Calculated properties

GGA-PBEsol gives HfSc3Zn2Al6 [R3m] a DOS within ~0.4 eV of E$_{F}$ of 0.640 states/eV per atom and an E$_{mix}$ (ref. Sc$_{2}$ZnAl$_{3}$ and Hf$_{2}$ZnAl$_{3}$, both R$\bar{3}$m) of 10.43 meV per atom. r²SCAN predicts that the (010) surface of InGaAl3Sb5 [Cm] (4.4 Å film) has a surface energy of 0.5 J/m². GGA-PBEsol predicts that a (010) slab of Ba$_{4}$AuAg$_{2}$ [C2/m, #12] (t$_{film}$ = 12.0 Å) has a DOS within ~0.2 eV of E$_{F}$ of 0.829 states/eV per atom. r²SCAN predicts that a Br dopant on a P site in chalcopyrite zinc tin phosphide [I$\bar{4}$2d, #122] (1/16 substitution) has a unit cell dimension a of 5.693 Å, a unit-cell edge length c of 11.44 Å, an average distance from the dopant site to its 4 nearest neighbors of 2.784 Å and a relative change in volume per atom of 2.447 %.